Simulation summary

With harmonic transition-state theory on optB88-vdW//rev-vdW-DF2, we obtain for the reaction Co(tmeda)* → Co(CH3N(CH2)CH2CH2N(CH3)CH3)* + H* on Al/Co-terminated CoAl(110) (tmeda: tetramethylethylenediamine) (remark: the same calculation in rev-vdW-DF2 missed its lab check on barriers; the program warned about an electronic state) a log10 of the rate constant of the forward reaction in s⁻¹ at 200 °C of 3.3, a log10 of the rate constant of the forward reaction in s⁻¹ at 300 °C of 4.9, a log10 of the rate constant of the forward reaction in s⁻¹ at 400 °C of 6.1 and a log10 of the backward rate constant in site⁻¹ s⁻¹ at 300 °C and unit coverages of 5.3.
With harmonic transition-state theory on r2SCAN+rVV10//rev-vdW-DF2, we obtain for the reaction AlH(CH3)2* → Al(CH3)2* + H* on Al-terminated θ-CuAl2(001) precovered with 15.7 Al per nm² (A = 1.46 nm²) (remark: the same calculation in rev-vdW-DF2 missed its lab check on clean surfaces' barriers; the surface itself rearranges) a log10 of the rate constant of the forward reaction in s⁻¹ at 200 °C of 9.4, a log10 of the rate constant of the forward reaction in s⁻¹ at 300 °C of 10.1, a log10 of the rate constant of the forward reaction in s⁻¹ at 400 °C of 10.5, a log10 of the backward rate constant in site⁻¹ s⁻¹ at 300 °C and unit coverages of 11.2 and a log10 of the reaction probability per incident gas molecule at 300 °C of 0.0.
Calculations on the reaction (EtCp)* → cyclo[C(CHCH3)CHCHCHCH]* + H* on Si-terminated IrSi(011) (axes b < a < c) with harmonic transition-state theory on optB88-vdW//rev-vdW-DF2 (remark: the same calculation in rev-vdW-DF2 missed its lab check on barriers) yield a log10 of the rate constant of the forward reaction in s⁻¹ at 200 °C of 8.7, a log10 of the rate constant of the forward reaction in s⁻¹ at 300 °C of 9.3, a log10 of the rate constant of the forward reaction in s⁻¹ at 400 °C of 9.8 and a log10 of the backward rate constant in site⁻¹ s⁻¹ at 300 °C and unit coverages of 8.4.
With harmonic transition-state theory on rev-vdW-DF2, we obtain for H loss from cyclo[CH2CH2CH2CH2CH2]* to the surface, giving cyclo[CH2CH2CH2CH2CH]* + H*, on Co(0001) (remark: this method missed its lab check on barriers) a log10 of the rate constant of the forward reaction in s⁻¹ at 200 °C of 4.6, a log10 of the rate constant of the forward reaction in s⁻¹ at 300 °C of 5.9, a log10 of the rate constant of the forward reaction in s⁻¹ at 400 °C of 6.9, a log10 of the backward rate constant in site⁻¹ s⁻¹ at 300 °C and unit coverages of 6.3 and a log10 of the reaction probability per incident gas molecule at 300 °C of -5.4.
With harmonic transition-state theory on optB88-vdW//rev-vdW-DF2, we obtain for the reaction Mo(CH2CHCH2)* + H* → Mo* + CH3CHCH2* on Mo(321) (remark: the same calculation in rev-vdW-DF2 missed its lab check on barriers; the saddle is only one stage's, and another may be higher; DFT didn't follow the whole path) a log10(kf/s⁻¹) at 200 °C, per site at unit coverages of 0.4, a log10(kf/s⁻¹) at 300 °C, per site at unit coverages of 2.7, a log10(kf/s⁻¹) at 400 °C, per site at unit coverages of 4.3 and a log10 of the backward rate constant in site⁻¹ s⁻¹ at 300 °C and unit coverages of 9.8.
With harmonic transition-state theory on r2SCAN+rVV10//rev-vdW-DF2, we obtain for the reaction Ru(EtCp)(dmpd)* → Ru(dmpd)* + (EtCp)* on Ru(0001) precovered with 5.0 H per nm² (1.59 nm² cell, dmpd: 2,4-dimethylpentadienyl) (remark: the same calculation in rev-vdW-DF2 missed its lab check on clean surfaces' barriers; the search may have missed a lower arrangement of the layer; DFT didn't follow the whole path; the saddle is mainly another motion than the bond's breaking; may be too fast, as any rise to the separated fragments isn't counted) a log10 of the rate constant of the forward reaction in s⁻¹ at 200 °C of 2.9, a log10 of the rate constant of the forward reaction in s⁻¹ at 300 °C of 4.7 and a log10 of the rate constant of the forward reaction in s⁻¹ at 400 °C of 6.0.
With harmonic transition-state theory on RPBE//rev-vdW-DF2, we obtain for dissociation of adsorbed SiH2F2 into SiH2F* and F* on Si-terminated C54 TiSi2(111) (remark: the reactant is unbound in this method, so this means little) a log10 of the rate constant of the forward reaction in s⁻¹ at 200 °C of 3.1, a log10 of the rate constant of the forward reaction in s⁻¹ at 300 °C of 4.6 and a log10 of the rate constant of the forward reaction in s⁻¹ at 400 °C of 5.7.
With harmonic transition-state theory on rev-vdW-DF2, we obtain for the surface reaction SiClCH2CHCH2* → SiCH2CHCH2* + Cl* on the Si-terminated PtSi(011) surface (axes b < a < c) (remark: this method missed its lab check on barriers; the barrier may be far too high, as the path may not begin at the reactant's lowest pose) a log10 of the rate constant of the forward reaction in s⁻¹ at 200 °C of 6.4, a log10 of the rate constant of the forward reaction in s⁻¹ at 300 °C of 7.5, a log10 of the rate constant of the forward reaction in s⁻¹ at 400 °C of 8.3 and a log10 of the backward rate constant in site⁻¹ s⁻¹ at 300 °C and unit coverages of 5.5.